Simulation summary

Q: What does hybrid DFT (HSE06) give for a (110)-oriented intermetallic Zr5RuCo4 surface (space group P4/mmm) (film 9.0 angstroms in thickness) (remark: doubtful)?
A: The work function is 4.0 eV.

Q: What does DFT-PBEsol give for a (010)-oriented intermetallic Sr2IrAuIn4 surface (space group Amm2) (film 4.5 angstroms in thickness)?
A: The work function is 3.3 eV.